First-principles data

rev-vdW-DF2 run on α-cristobalite SiO₂(101) surface with 4.9 single silanol groups per nm², band of the umbrella of CH3 bonded to Si (one mode per cell) at the reacting site after the step O-H* + SiMe2(NMe2)2 → O-SiMe(NMe2)2* + CH4, 1.6 nm² surface cell (remark: such values missed their lab check in r2SCAN+rVV10; the product may have lower forms) finished: band position (harmonic approximation) = 1245 cm-1
DFT (r2SCAN) run on InGaZnO₄ (amorphous, low density, 5.53 g/cm³), Ga atom (bonded to 4 O at 1.84 to 1.89 Å), non-defective cell, melt-quench realization 6 (remark: such values missed their lab check; a learned potential made the glass) finished: nuclear quadrupole coupling constant C_Q of ⁷¹Ga = 19.8 MHz, η (EFG) = 0.63
r2SCAN+rVV10//rev-vdW-DF2 run on reaction Ru(CH2CHCH2)2(cod)(g) + 39/2 O2(g) → Ru(s) + 14 CO2(g) + 11 H2O(g), cod: 1,5-cyclooctadiene (remark: this method missed its lab check, putting depositions too far uphill) finished: ZPE-uncorrected reaction energy (electronic energies only) = -80.57 eV, reaction Gibbs energy at 200 °C with all gaseous species at partial pressures of 1 bar = -83.24 eV, reaction Gibbs energy at 300 °C with all gaseous species at partial pressures of 1 bar = -83.88 eV, reaction Gibbs energy at 400 °C with all gaseous species at partial pressures of 1 bar = -84.54 eV
r2SCAN+rVV10 run on free-standing (011)-oriented film of polar orthorhombic HfO₂ (Pmn21, 5 cation layers thick), hkl for a 3.4 × 5.1 × 3.8 Å cell, adsorbate-free, P+ and P− faces assigned as cut (remark: not checked against measurements; the film left that phase as it relaxed, and what it became depends on the search) finished: surface excess energy per unit area relative to the parent crystal, averaged over both sides = 1.213 J/m2, relative energy ΔE referenced to monoclinic P21/c bulk = 438.8 meV per cation, ΔE_vac (P+ surface minus P− surface) = 0.00 eV